Crystal, Symmetry, Case, Theory, Result
chalcopyrite CdSiAs2, "I-42d, no. 122", "Sb substitutional on Cd (Sb_Cd), 1 of 8 replaced", SevenNet-0 (machine-learned potential), substitution energy 0.49 eV
ZnGa4Al5 (110) surface, "P2/m, no. 10", 4.1-Å-thick slab, HSEsol, calculated band gap 0.00 eV